First-principles data

[r²SCAN+U] BaCrF₆K (F4̄3m) (remark: the magnetic order is undecided): maximum magnetic moment on an individual atom = 2.38 Bohr magnetons, magnetic polarization J = 0.00 T, E(lowest non-FM order) − E(FM) = 0.0 meV per magnetic atom